Simulation summary

Fe$_{2}$GeSi [#123] by r2SCAN => volume 11 Å³ per atom
GaZn$_{2}$BaGe [#107] by r2SCAN => volume 22 Å³ per atom